Task: estimate the r2SCAN result for cubic ordered In0.875Al0.125P (F-43m).
Answer: bulk modulus 71 GPa

Q: What does r2SCAN give for trigonal AuBa6Pt (P-31c)?
A: The bulk modulus is 14 GPa.

Task: estimate the r2SCAN result for orthorhombic LaPt (Cmcm).
Answer: bulk modulus 90 GPa

Task: estimate the r2SCAN+rVV10 result for monoclinic CrN5Ra5 (C2/m).
Answer: bulk modulus 34 GPa

Task: estimate the r2SCAN result for monoclinic C3Cr2Ta2 (C2/m).
Answer: bulk modulus 221 GPa

Task: estimate the r2SCAN+rVV10 result for TlSn3Te4 (Cmmm).
Answer: bulk modulus 44 GPa

Q: What does r2SCAN give for orthorhombic In3N2Y7 (Cmmm)?
A: The bulk modulus is 77 GPa.

Q: What does r2SCAN give for tetragonal Al2AsCuSe2 (I-4m2)?
A: The bulk modulus is 73 GPa.

Q: What does r2SCAN give for tetragonal MgMn2Si2 (I4/mmm)?
A: The bulk modulus is 102 GPa.

Q: What does r2SCAN give for WPt12 (Im-3)?
A: The bulk modulus is 250 GPa.

Task: estimate the r2SCAN result for monoclinic Dy4MgS7 (Cm).
Answer: bulk modulus 79 GPa

Q: What does r2SCAN+rVV10 give for tetragonal Cs2In7Sb (P-4m2)?
A: The bulk modulus is 31 GPa.